Computed values

When Au7Zn (space group P2/m) (+1.5% uniaxial strain along [010], other dimensions held) is calculated with DFT (PBEsol), the density of states within about 0.2 eV of the Fermi level is 0.297 states/eV per atom, the energy relative to the unstrained cell is 2.416 meV/atom and the uniaxial stress, positive in tension is 2.888 GPa.

We ran DFT (PBE) on FePtPdNi (space group Pmmm) and found that its density of states within about 0.2 eV of the Fermi level is 0.876 states/eV per atom, its spin polarisation near the Fermi level is -56.41 %, its shear modulus (Hill average) is 81.50 GPa, its Young's modulus (Hill average) is 214.3 GPa and its largest spin moment on one atom is 3.185 μB.

We ran SCAN on NiPb2 (space group Pnnm) (on the lattice of NiSb2) and found that its density of states within about 0.2 eV of the Fermi level is 0.530 states/eV per atom.

We ran DFT (PBE) on Al3Ni2 (space group R-3m) (-1% uniaxial strain along [0001]) and found that its density of states within about 0.2 eV of the Fermi level is 0.619 states/eV per atom, its energy relative to the unstrained cell is 0.652 meV/atom and its uniaxial stress, positive in tension is -1.803 GPa.

When a 2D sheet of WReSe3Te is calculated with r2SCAN meta-GGA, the density of states within about 0.2 eV of the Fermi level is 0.418 states/eV per atom.

We ran r2SCAN meta-GGA on a 2D sheet of ReSnS4 and found that its density of states within about 0.2 eV of the Fermi level is 0.574 states/eV per atom.

When ZrSiSe4 (space group P-4m2) (at 0.5 GPa) is calculated with r2SCAN meta-GGA, the density of states within about 0.2 eV of the Fermi level is 0.156 states/eV per atom.

We ran LAK on Ni2GaBi (space group Pmn21) (+1.5% uniaxial strain along [001]) and found that its density of states within about 0.2 eV of the Fermi level is 0.584 states/eV per atom.

When Mo2Co (space group I4/mcm) (on the lattice of Ta2Co) is calculated with DFT (PBEsol), the density of states within about 0.2 eV of the Fermi level is 1.191 states/eV per atom, the Drude plasma energy (mean over directions) is 3.638 eV, the Drude plasma energy (along c) is 3.941 eV, the resistivity times mean free path, ρλ (mean over directions) is 9.711 10⁻¹⁶ Ω m², the resistivity times mean free path, ρλ (in the basal plane) is 10.70 10⁻¹⁶ Ω m² and the resistivity times mean free path, ρλ (along c) is 8.200 10⁻¹⁶ Ω m².

When Sn2PbSi (space group Pmm2) is calculated with LDA (VWN) (remark: doubtful), the density of states within about 0.2 eV of the Fermi level is 0.148 states/eV per atom.

When MoPdGe (space group P-62m) (-1.5% biaxial strain in the (10-10) plane) is calculated with DFT (PBE), the density of states within about 0.2 eV of the Fermi level is 0.865 states/eV per atom, the energy relative to the unstrained cell is 5.821 meV/atom and the mean in-plane stress, positive in tension is -4.078 GPa.

We ran DFT (PBE) on α-Sn (space group Fd-3m) (remark: doubtful) and found that its density of states within about 0.2 eV of the Fermi level is 0.078 states/eV per atom.